Crystal	Case	Functional	Remark	Result
the reaction CH3OH* + Cl* → CH3O* + HCl* on Rh(211) precovered with 5.6 Cl per nm²	1.07 nm² cell	RPBE//rev-vdW-DF2	-	activation energy relative to the separately adsorbed reactants 1.00 eV; reverse activation energy relative to the separately adsorbed products 0.27 eV
the reaction Ru(dmbd)(CO)3* + O* → Ru(CH3C(CH2)C(CH2)CH2)(CO)3* + OH* on Ru(10-15) precovered with 5.9 O per nm²	1.69 nm² cell, dmbd: 2,3-dimethylbutadiene	r2SCAN+rVV10//rev-vdW-DF2	the same calculation in rev-vdW-DF2 missed its lab check on clean surfaces' barriers; the search may have missed a lower arrangement of the layer	activation energy relative to the separately adsorbed reactants 1.60 eV
surface step CHCHCHCC* + O* → CCHCHCC* + OH* on the (100) face of iridium	-	optB88-vdW//rev-vdW-DF2	the same calculation in rev-vdW-DF2 missed its lab check; a lower minimum lies just before the saddle	activation energy relative to the separately adsorbed reactants 0.58 eV
reaction CH3OH* + O* → CH3O* + OH* on Mo(110) precovered with 10.7 O per nm²	A = 1.12 nm²	r2SCAN+rVV10//rev-vdW-DF2	the same calculation in rev-vdW-DF2 missed its lab check on clean surfaces' barriers; the layer has a lower arrangement that the search missed; the layer rearranges into a higher form than its reference, and a lower one may exist	activation energy relative to the separately adsorbed reactants 0.66 eV; change in transition-state energy from the clean surface, with both energies relative to the gas 0.77 eV